Calculated properties

With r2SCAN+rVV10, we obtain for HfTe2 (space group P63mc) a volume of 31.4 Å^3/atom.
Calculations on LaGeP$_{2}$ (space group P1) with r2SCAN+rVV10 yield a volume of 22.3 Å^3/atom.
Calculations on ScAg$_{3}$GaBi$_{3}$ (space group Pmm2) with r2SCAN+rVV10 yield a volume of 23.1 Å^3/atom.
With r²SCAN, we obtain for ZrPd4Pt (space group Cmmm) a volume of 15.8 Å^3/atom.